DFT results

gaseous TeCl(NH2)⁺, doublet, cation of: amidochlorotellurium
functional: ωB97X-D3(BJ)
interatomic distance d(Te-Cl): 2.244 Å
interatomic distance d(Te-N): 1.923 Å
bond angle ∠(Cl–Te–N): 96 degrees

gaseous TeCl(NHMe)⁺, doublet, cation of: chloro(methylamido)tellurium
functional: ωB97X-D3(BJ)
interatomic distance d(Te-Cl): 2.250 Å
interatomic distance d(Te-N): 1.934 Å
bond angle ∠(Cl–Te–N): 97 degrees

gaseous TeCl(NHMe), name: chloro(methylamido)tellurium
functional: ωB97X-D3(BJ)
interatomic distance d(Te-Cl): 2.355 Å
interatomic distance d(Te-N): 1.960 Å
bond angle ∠(Cl–Te–N): 101 degrees

gaseous TeCl2⁺, doublet, cation of: tellurium dichloride
functional: ωB97X-D3(BJ)
distance between the central Te atom and a coordinating Cl atom: 2.230 Å
θ(Cl–Te–Cl): 100 degrees

gaseous TeClBr
functional: PBE0-D3(BJ)
Te-L bond length (L bound through Cl): 2.322 Å
Te-L bond length (L bound through Br): 2.470 Å
central Te atomic charge from intrinsic atomic orbitals: 0.51 e
Bader partial charge on the Te centre: 0.78 e